formula	space group	system	theory	remark	highest Γ-point phonon frequency [cm-1]
trigonal Ge2SeSnTe2	P-3m1	-	PET-MAD-S 1.6 (machine-learned potential)	without LO-TO splitting	154
AgMg5	I4/mcm	-	PET-MAD-S 1.6 (machine-learned potential)	without LO-TO splitting	287
orthorhombic PbPt3Sb2	Cmcm	-	MACE-MPA-0 (machine-learned potential)	without LO-TO splitting	170
anti-CdCl2-type dicesium oxide	-	+3% biaxial strain in the (0001) plane, other dimensions held	LDA	without LO-TO splitting	303
orthorhombic BaGe2Ni	Cmcm	-	PBEsol	without LO-TO splitting	226
cubic AlIrMgZr	F-43m	-	PBEsol	without LO-TO splitting	337
K2InSbI6	R3	-	PET-OMAD-S (machine-learned potential)	without LO-TO splitting	117
VS2H	R3m	-	rVV10	without LO-TO splitting	1221
tetragonal Ag2S2Sr	I41/amd	-	SevenNet-0 (machine-learned potential)	without LO-TO splitting	311
tetragonal In3LiP2Te2	P-4m2	-	PBEsol	without LO-TO splitting	359
cubic Ca6Ga2O	Fm-3m	-	HISS	without LO-TO splitting	321
Hf2Nb3AlN6	Amm2	-	SevenNet-0 (machine-learned potential)	without LO-TO splitting	624
rhombohedral V6W	R-3	-	PET-OMAD-S (machine-learned potential)	without LO-TO splitting	255
HgZn4Se4Te	R3m	-	Stillinger-Weber (force field)	without LO-TO splitting	329
Mn3Pt4Cu	P4/mmm	-	PBEsol	not the ground state; without LO-TO splitting	261
MAX-phase AlCHf2	-	-	N12	without LO-TO splitting	641
orthorhombic N4Nb2TaV	Pmm2	-	PET-OMAD-S+D3(BJ) (machine-learned potential)	without LO-TO splitting	663
trigonal CTa6	P-31m	-	HSEsol	without LO-TO splitting	753
rhombohedral CdCl6Si	R-3	-	PBEsol	without LO-TO splitting	380
orthorhombic AlCuTa	Imma	-	MACE-MPA-0 (machine-learned potential)	without LO-TO splitting	438
orthorhombic GaIn3P3Sb	Amm2	-	PBEsol	without LO-TO splitting	323
tetragonal AlFe7	I4/mmm	-	PBEsol	without LO-TO splitting	375
orthorhombic Bi3Ga3InP	Pmm2	-	PET-MAD-S 1.6 (machine-learned potential)	without LO-TO splitting	301
Rh2PbAs	Pmc21	-	MACE-MPA-0 (machine-learned potential)	without LO-TO splitting	247